DFT results

Crystal  Space group  Method  Formation energy per atom [eV atom⁻¹]
aeschynite-type CrO6WY  -  r2SCAN+U  -2.84
Mg3O14P2Pb3Te  P321  DFT-r2SCAN  -2.19